Computed values

- Bi1 Pd4 Pt4 (space group I4/mmm): PBEsol density of states within about 0.2 eV of the Fermi level 1.018 states/eV per atom, shear modulus (Hill average) 52.68 GPa, Young's modulus (Hill average) 145.8 GPa, elastic constant C11 277.0 GPa, elastic constant C12 154.1 GPa, elastic constant C13 191.8 GPa
- Pt1 Te4 Y5 (space group I4/mmm), (110) slab, slab thickness = 11.9 Å: r²SCAN+D3(BJ) density of states within about 0.2 eV of the Fermi level 0.567 states/eV per atom
- wurtzite MnTe (space group P63mc): PBEsol (remark: not the ground state; doubtful) density of states within about 0.2 eV of the Fermi level 0.562 states/eV per atom
- Ru3 W1 (space group I4/mmm), (100) slab, slab thickness = 5.7 Å: HSE06 (remark: doubtful) density of states within about 0.2 eV of the Fermi level 0.834 states/eV per atom
- Co3 Fe5 Ni1 Pt1 (space group P4mm): HSEsol density of states within about 0.2 eV of the Fermi level 0.221 states/eV per atom, spin polarisation near the Fermi level -5.99 %, largest spin moment on one atom 3.460 μB
- C3 Hf2 V2 (space group C2/m): PBEsol density of states within about 0.2 eV of the Fermi level 0.404 states/eV per atom, shear modulus (Hill average) 150.5 GPa, Young's modulus (Hill average) 366.5 GPa, Poisson's ratio (Hill average) 0.217, longitudinal speed of sound in a polycrystal 6.484 km/s, transverse speed of sound in a polycrystal 3.896 km/s
- B1 Ga4 P4 Sb1 (space group R3m): PBEsol density of states within about 0.2 eV of the Fermi level 0.122 states/eV per atom
- Al3 Rh2 Ti1, film, in (110) orientation,, thickness: approx. 8 Å, indexing: ordered cell, substitution: Cu for outermost Al: vdW-DF3-opt1 density of states within about 0.2 eV of the Fermi level 0.898 states/eV per atom
- Ni2 Pd1 Zn3 (space group P4/mmm), (110) slab, slab thickness = 7.8 Å: WC (remark: doubtful) density of states within about 0.2 eV of the Fermi level 0.624 states/eV per atom
- Cu2 In2 Sb1 (space group C2/m), (100) slab, slab thickness = 17.2 Å: PBEsol density of states within about 0.2 eV of the Fermi level 0.386 states/eV per atom
- ScHfP2 (space group I41/amd), (110) surface, 7.4 Å film: PBEsol density of states within about 0.2 eV of the Fermi level 0.498 states/eV per atom
- LaYRuCu (space group F-43m), (110) surface, 12.2 Å film: r²SCAN+SOC density of states within about 0.2 eV of the Fermi level 0.598 states/eV per atom